Formula; Space group; System; Theory; Remark; Result
orthorhombic In2Al2As3P; Fmm2; neutral P-on-Al antisite defect (P_Al), cell size N_atoms = 40; PBE; -; "mean outward NN displacement Δr around the defect 0.037 Å; largest displacement magnitude among host-lattice atoms 0.143 Å"
trigonal MgCdZnO3; P3m1; neutral Cd-on-Mg antisite defect (Cd_Mg), cell size N_atoms = 24; PBE; -; "mean outward NN displacement Δr around the defect 0.118 Å; largest displacement magnitude among host-lattice atoms 0.121 Å"
monoclinic YSc6AlN8; C2/m; neutral vacancy on the N sublattice (V_N) (next to 5 Sc and 1 Y), cell size N_atoms = 32; PBE; -; "mean outward NN displacement Δr around the defect 0.083 Å; largest displacement magnitude among host-lattice atoms 0.102 Å"
rhombohedral RuCuAl4; R-3m; neutral Cu-on-Ru antisite defect (Cu_Ru), cell size N_atoms = 24; PBE; -; "mean outward NN displacement Δr around the defect 0.026 Å; largest displacement magnitude among host-lattice atoms 0.036 Å"
rhombohedral Mg2TiGeO6; R3; neutral vacancy on the Mg sublattice (V_Mg) (site 2 of 2), cell size N_atoms = 40; PBE; -; "mean outward NN displacement Δr around the defect 0.137 Å; largest displacement magnitude among host-lattice atoms 0.195 Å"
rhombohedral Y2ScAlN4; R-3m; neutral Al-on-Sc antisite defect (Al_Sc), cell size N_atoms = 32; LDA; -; "mean outward NN displacement Δr around the defect -0.043 Å; largest displacement magnitude among host-lattice atoms 0.044 Å"
hexagonal MoVS2Se2; P-6m2; neutral Mo-on-vanadium antisite defect (Mo_V), cell size N_atoms = 24; PBE+D3(BJ); -; "mean outward NN displacement Δr around the defect 0.037 Å; largest displacement magnitude among host-lattice atoms 0.039 Å"
monoclinic LiYO2; P21/c; neutral O vacancy (4-fold site), 32-atom cell; PBE; doubtful: the result may have an error that comes from the set-up or the analysis; mean outward NN displacement Δr around the defect 0.063 Å
rutile IrO2; -; neutral vacancy on the O sublattice (V_O), cell size N_atoms = 24; PBEsol; -; "mean outward NN displacement Δr around the defect -0.130 Å; largest displacement magnitude among host-lattice atoms 0.204 Å"
orthorhombic PtPd2Ni3Si3; Amm2; neutral Pt-on-Si antisite defect (Pt_Si) (next to 6 Ni, 2 Pd and 1 Pt), cell size N_atoms = 36; PBEsol; -; "mean outward NN displacement Δr around the defect 0.133 Å; largest displacement magnitude among host-lattice atoms 0.424 Å"
rhombohedral ordered WS1.5Se0.5; R3m; neutral vacancy on the W sublattice (V_W) (next to 3 S and 3 Se), cell size N_atoms = 24; r²SCAN+D3(BJ); -; "mean outward NN displacement Δr around the defect -0.020 Å; largest displacement magnitude among host-lattice atoms 0.136 Å"
orthorhombic LaSb2; Cmce; neutral vacancy on the La sublattice (V_La), cell size N_atoms = 24; PBE; -; "mean outward NN displacement Δr around the defect -0.010 Å; largest displacement magnitude among host-lattice atoms 0.953 Å"
L12 CoNi3; -; neutral vacancy on the Ni sublattice (V_Ni), cell size N_atoms = 32; r2SCAN; doubtful: the cells may be in different spin or electronic states, so their differences needn't come from the stated change; "mean outward NN displacement Δr around the defect -0.033 Å; largest displacement magnitude among host-lattice atoms 0.087 Å"
orthorhombic AgAlSeTe; I212121; neutral Al-on-Te antisite defect (Al_Te), cell size N_atoms = 32; PBEsol; -; "mean outward NN displacement Δr around the defect -0.059 Å; largest displacement magnitude among host-lattice atoms 0.216 Å"
cassiterite (SnO2); -; neutral vacancy on the O sublattice (V_O), (001)-oriented, in-plane biaxial strain of +3%, supercell size 24 atoms; LDA; -; "mean outward NN displacement Δr around the defect -0.035 Å; largest displacement magnitude among host-lattice atoms 0.097 Å"
rhombohedral Li2TaNbO6; R3; neutral vacancy on the Nb sublattice (V_Nb), cell size N_atoms = 40; PBE; -; "mean outward NN displacement Δr around the defect 0.287 Å; largest displacement magnitude among host-lattice atoms 0.789 Å"
MgHgSe2; P3m1; neutral Se-on-Hg antisite, 36-atom cell; LDA; -; "mean outward NN displacement Δr around the defect 0.059 Å; largest displacement magnitude among host-lattice atoms 0.109 Å"
high-temperature tetragonal NbPO5; -; neutral vacancy on the P sublattice (V_P), cell size N_atoms = 28; PBE; -; "mean outward NN displacement Δr around the defect -0.143 Å; largest displacement magnitude among host-lattice atoms 0.321 Å"
hexagonal BaInBO3F2; P-62c; neutral vacancy on the In sublattice (V_In), cell size N_atoms = 48; PBEsol; -; "mean outward NN displacement Δr around the defect 0.175 Å; largest displacement magnitude among host-lattice atoms 0.274 Å"
tetragonal Ag2AlGaTe4; I-4; neutral vacancy on the Al sublattice (V_Al), cell size N_atoms = 32; PBE; -; "mean outward NN displacement Δr around the defect -0.160 Å; largest displacement magnitude among host-lattice atoms 0.168 Å"
hexagonal ordered Ge1.5Si1.5N4; P-6; neutral vacancy on the N sublattice (V_N) (next to 3 Ge), cell size N_atoms = 28; LDA; -; "mean outward NN displacement Δr around the defect -0.115 Å; largest displacement magnitude among host-lattice atoms 0.115 Å"
BiSb3Te6; Cm; neutral Te vacancy (site 4 of 6), 30-atom cell; PBE+D3(BJ); -; "mean outward NN displacement Δr around the defect -0.150 Å; largest displacement magnitude among host-lattice atoms 0.161 Å"
SnGe4SiN8; C2/m; neutral Si-on-Ge antisite (6-fold site), 28-atom cell; r2SCAN; -; "mean outward NN displacement Δr around the defect -0.062 Å; largest displacement magnitude among host-lattice atoms 0.072 Å"
triclinic Li4SiO4; P-1; neutral vacancy on the Li sublattice (V_Li) (site 1 of 4), cell size N_atoms = 54; PBE; -; "mean outward NN displacement Δr around the defect 0.198 Å; largest displacement magnitude among host-lattice atoms 0.260 Å"